Computed values

When a Mo-on-I substitution (Mo_I) (site 2 of 4) in AuI₄NaO₁₂ (P1, #1) (substitution level 1/8) is calculated with HSE06, the a-axis lattice constant is 5.704 Å, the unit-cell parameter b is 7.927 Å, the c-axis length is 7.958 Å, the mean distance between the dopant and its 3 nearest neighbours is 1.730 Å and the volume change per atom is 3.533 %.
When O₈SnV₃ (P2, #3) is calculated with r2SCAN, the mean density of states in a window of roughly ±0.4 eV centred on EF is 0.259 states/eV per atom, the near-EF spin polarization is 99.74 % and the largest local magnetic moment (spin contribution) is 0.992 μB.